Compound, Symmetry, Case, Theory, Remark, Result
Ca2LaNaSe4, "Cmmm, #65", same cell size and shape as Ca2LaAgSe4, r2SCAN meta-GGA, -, hole mass (harmonic mean over directions) 0.636 m_e
C2FeSc, "Amm2, #38", "+1.6% biaxial strain in (001), no Poisson relaxation", r2SCAN meta-GGA, doubtful, "orbital moment of the most magnetic element 0.046 μB; energy relative to the unstrained cell 6.360 meV/atom; mean in-plane stress, positive in tension 5.703 GPa"